Crystal, Symmetry, System, Functional, Remark, Net spin moment of the cell [μB], Largest spin moment on one atom [μB]
barium zirconium palladium oxide (Ba2ZrPdO6), Fm-3m, "Ta on the Zr site, 1 in 4", optB88-vdW+U, doubtful, 0.054, 0.011